crystal	space group	system	functional	result
NiSi (nickel monosilicide)	Pmmn	-	DFT-PBEsol	mean density of states in a window of roughly ±0.2 eV centred on E_F 0.290 states/eV per atom; avg. Fermi velocity v_F 5.759 10⁵ m/s
Pb2ZrNbO6	P4/mmm	pressurized to 4 GPa	DFT-r2SCAN	mean density of states in a window of roughly ±0.2 eV centred on E_F 0.433 states/eV per atom